Simulation summary

At the DFT (r2SCAN) level, the (101) surface of SrZn11 (I4_1/amd) (outermost layer a half layer of Zn, subsurface 2 Zn) shows an isotropic surface stress f (tensile positive) of 1.2 N/m.
According to DFT (r2SCAN), the (01-12) surface of Zr2VFe3 (R-3m) (outermost layer a half layer of VFe, subsurface Zr) has a m_loc of the uppermost Fe sites of 2.54 μB, a m_loc of the uppermost V sites of 2.10 μB and a m_loc of the uppermost Zr sites of 0.48 μB.
At the r²SCAN with HSE06 band edges level, interstitial N in MgZrN2 (I41/amd) (remark: further charges may be stable) shows a (+3/+2) defect level above the top of the valence band of 0.39 eV, a (+3/+2) defect level below the bottom of the conduction band of 1.21 eV, a (+2/+1) defect level above the top of the valence band of 0.65 eV, a (+2/+1) defect level below the bottom of the conduction band of 0.95 eV, a (+1/0) defect level above the top of the valence band of 0.81 eV and a donor ionization energy (+1/0) of 0.79 eV.
According to DFT (r2SCAN), the (100) surface of Ba2ZnMoO6 (Fm-3m) (outermost layer a half layer of Ba, subsurface O, from the bulk band edges) has an ionization energy of 4.27 eV.
According to r²SCAN+rVV10, the (121) surface of Ba3SnO (Imma) (outermost layer 2 Ba, subsurface Ba2Sn2O2) has an isotropic surface stress f (tensile positive) of 0.4 N/m.
At the DFT (r2SCAN) level, a neutral V(P) center in xenotime YPO4 (I4_1/amd) (P-rich) shows an unrelaxed defect formation energy of 17.59 eV and a Δμ_tot of 1 μB.
At the hybrid DFT (HSE06) level, a N(S) center in Hf2N2S (Immm) shows an acceptor ionization energy (0/-1) of 0.60 eV and a (0/-1) defect level below the bottom of the conduction band of 2.60 eV.
At the r²SCAN+U level, the (01-12) surface of MgMn(CO3)2 (R-3) (ending in half a plane of C2O2 over 2 O) shows an isotropic surface stress f (tensile positive) of 1.0 N/m.
At the hybrid DFT (HSE06) level, a N(O) center in zincospiroffite (Zn2Te3O8) (crystallographic site 8f, atomic coordinates (0.24, 0.52, 0.46)) shows a (+3/+2) defect level above the top of the valence band of 0.80 eV and a (+3/+2) defect level below the bottom of the conduction band of 3.95 eV.
According to hybrid DFT (HSE06), a Sc(i) center in Sc2(CN2)3 (R-3c) has a (-1/-3) defect level above the top of the valence band of 3.96 eV and a (-1/-3) defect level below the bottom of the conduction band of 0.70 eV.
At the hybrid DFT (HSE06) level, F on O's site in BaGeTeO6 (P312) (remark: further charges may be stable) shows a (+1/-1) defect level above the top of the valence band of 3.74 eV and a (+1/-1) defect level below the bottom of the conduction band of 1.28 eV.
At the hybrid DFT (HSE06) level, the (11-20) surface of BaSr2MgSi2O8 (P-3m1) (outermost layer 2 O, subsurface BaSr2MgSi2O4, from the bulk band edges) shows an electron affinity (EA) of 0.52 eV.
According to hybrid DFT (HSE06), the C(Si)–P(Si) pair in 3C-SiC (remark: shallow levels aren't counted) has an equilibrium charge state over the whole gap of 1 e.
At the hybrid DFT (HSE06) level, vacancy-assisted diffusion of substitutional nitrogen on oxygen sites in wurtzite BeO (charge state -1) (remark: At the highest saddle the closed shell isn't the lowest electronic state; this method missed its lab check) shows a migration barrier in the (0 0 1) plane of 5.39 eV.
At the r²SCAN+rVV10 level, a neutral S vacancy in C12H8CdN8S2 (P-1) (S-rich) shows an unrelaxed defect formation energy of 1.61 eV and a Δμ_tot of 0.0 μB.
At the DFT (r2SCAN) level, a random substitutional alloy of Ti0.5Nb1.5AlC (P6_3/mmc) shows a mean nearest-neighbor Nb–C bond distance of 2.18 angstrom and a mean nearest-neighbor Ti–C bond distance of 2.13 angstrom.
At the r²SCAN with HSE06 band edges level, Sc vacancy in Ba2ScO3F (I4mm) (in the growth that favours it most) shows an energy of formation for net charge -3 with the electron chemical potential at the VBM of 8.72 eV.
According to hybrid DFT (HSE06), the (101) surface of Cd2GeAs4 (Pnma) (outermost layer 2 Cd, subsurface As, from the bulk band edges) has an ionization energy of 4.57 eV.
At the r²SCAN+rVV10 level, the (110) surface of Cu(BF4)2 (C2/m) (outermost layer F, subsurface F and B) shows a shift of the outer F atoms toward the vacuum, relative to the slab midplane of 0.01 angstrom.
At the DFT (r2SCAN) level, the (110) surface of BaMg2Ti2O7 (Imm2) (ending in half a plane of Ba over O, from the bulk band edges) shows an electron affinity (EA) of 1.82 eV.
At the r²SCAN with HSE06 band edges level, a Cl(Se) center in PtGeSe (Pca2_1) (at the chemical potential limit most favorable to the defect) (remark: further charges may be stable) shows a defect formation energy with EF halfway between the VBM and CBM of 0.36 eV.
At the hybrid DFT (HSE06) level, the (012) surface of Hf2MoO6 (P-1) (outermost layer O, subsurface O and Hf2MoO2, from the bulk band edges) shows an electron affinity (EA) of 4.55 eV.
At the DFT (r2SCAN) level, the (101) surface of Sc2Mg2CuAu2Zn (P-4m2) (outermost layer 2 Mg, subsurface 2 Au) shows a WF of 3.46 eV.
According to DFT (r2SCAN), a random alloy of Ti0.75Hf0.25Si2 (Cmcm) has a mean atomic volume of 14.7 Å^3/atom.